Calculated properties

HSE06 ΔSCF on r2SCAN+rVV10 geometries predicts that an N atom (in C8H25HfN4; bonded to 2 C and Hf; one of 2 alike) of reacted Hf(NMe2)4 (turned into C8H25HfN4 (with H from the slab, on Hf and O)) on hydroxylated m-HfO2(001) slab with 7.6 bridge-bonded OH per nm² of surface (adsorbed at a surface density of 0.95 × 10¹⁴ per cm²) (remark: not checked against measurements; other products may be lower) has a N 1s binding energy minus that of N bonded to 2 C and one Hf in Hf(NMe2)4 gas of -0.16 eV. HSE06 ΔSCF on r2SCAN+rVV10 geometries predicts that an N atom (bonded to 2 C, and to Al of the surface) of intact adsorbed pyridine on a-Al2O3 (7.2 OH/nm²) (adsorbed at a surface density of 0.90 × 10¹⁴ per cm²) (remark: not checked against measurements; one small patch, and a learned potential made the glass; the surface is metastable, as it has a lower form) has a core-level N 1s binding-energy shift (relative to N bonded to 2 C in gaseous pyridine) of 0.99 eV. HSE06 ΔSCF on r2SCAN+rVV10 geometries predicts that an N atom (in C6H21HfN3O4Ta; bonded to 2 C and Hf; one of 3 alike) of the adsorbed product of the step Ta-O-H* + Hf(NMe2)4 → Ta-O-Hf(NMe2)3* + HNMe2 (earlier: TaCl5 binds at O-H and loses Cl as HCl, then H2O replaces the grafted group's Cl with OH, releasing HCl (four times)) on (101)-oriented α-cristobalite SiO2 with a single-silanol surface concentration of 4.9 × 10¹⁴ cm⁻² (adsorbed at a surface density of 0.61 × 10¹⁴ per cm²) (remark: not checked against measurements; the product may have lower forms) has a N 1s binding energy minus that of N bonded to 2 C and one Hf in Hf(NMe2)4 gas of 0.15 eV. PBEsol ΔSCF on r2SCAN+rVV10 geometries predicts that an N atom (in C6H6N; bonded to H and C, and to Ru of the surface) of the adsorbed product of the step aniline → NHPh* + H* (aniline dissociates at a bond to H) on bare Ru(0001) surface (adsorbed at a surface density of 0.99 × 10¹⁴ per cm²) (remark: not checked against measurements; the product may have lower forms) has a core-level N 1s binding-energy shift (relative to N bonded to 2 H and C in gaseous aniline, after adding the adsorbate-free surface's work function) of -2.57 eV. HSE06 ΔSCF gives an N atom (bonded to 1 H at 1.01 Å and 2 Si at 1.72 to 1.74 Å; 3.6 Å into the amorphous Si3N4 from the interface) in a stack of structural model 2 of the SiO2 film on Si3N4 (remark: atoms' shifts narrowly missed their lab check; one small model of the interface) a ΔBE(N 1s) vs. the amorphous Si3N4 interior mean of 0.23 eV. PBEsol ΔSCF on r2SCAN geometries predicts that a C–N defect pair (C_S–N_S) in 2H-MoS2 (P63/mmc) (2H polytype, at the measured lattice, charge -1, atom: N with 1 C at 1.58 Å and 3 Mo at 2.04 Å, part of the defect) (remark: such values missed their lab check) has a N 1s binding energy minus that of nitrogen substituting for sulfur in charge state -1 of 1.21 eV. PBEsol ΔSCF on HSE06 geometries gives an N atom (bonded to 3 Si at 1.61 to 1.73 Å; 3.4 Å from the defect's centre; 5.6 Å into the amorphous Si3N4 from the interface at the N face (000-1) of Al0.25Ga0.75N) at an N vacancy (charge 0; spin moment 1 μB; 3.4 Å into the amorphous Si3N4 from the interface at the metal face (0001) of Al0.25Ga0.75N) in a stack of Al0.25Ga0.75N capped with Si3N4 on its polar surfaces (remark: atoms' shifts narrowly missed their lab check; one small model of the interface; the mean of any spin-split line) a XPS binding-energy shift of N 1s from the same atom's defect-free value of -0.54 eV. PBEsol ΔSCF on r2SCAN geometries gives a gallium–nitrogen divacancy (V_Ga–V_N) in wurtzite GaN (charge 0, atom: N with 3 Ga at 1.85 to 1.86 Å, 2.1 Å from the defect) (remark: such values missed their lab check) a N 1s XPS chemical shift relative to the defect-free host of -1.50 eV.